- reaction Ru(cod)(CO)* → Ru(cod)* + CO* on Ru(0001), cod: 1,5-cyclooctadiene: rev-vdW-DF2 (remark: an earlier saddle may be higher) breaking Ru-O bond distance at the TS 2.52 Å, magnitude of the imaginary frequency at the transition state in the rigid-slab approximation 87 cm⁻¹, Bader charge on the adsorbate in the transition state (net) -0.17 e, zero-point vibrational energy correction to the forward reaction barrier -0.08 eV